Calculated properties

formula	symmetry	case	theory	surface energy σ [J/m^2]
tetragonal Y5AlSe4	I4/m	(110) facet	r²SCAN	0.77
tetragonal ZnAl2GeN4	I-42m	(102) facet	r²SCAN	2.30